| Compound | Space group | Case | Theory | Result |
|---|---|---|---|---|
| Na2MnSiSe4 | P-4 | - | PET-OMat-S (machine-learned potential) | formation enthalpy -0.8 eV atom⁻¹ |
| Ti6NiAl | Pm-3 | -0.5% biaxial strain in the (001) plane | r2SCAN+rVV10 | DOS within ~0.2 eV of EF 1.250 states/eV per atom; strain-induced change in total energy 0.565 meV per atom; avg. in-plane stress (+ = tension) -1.119 GPa |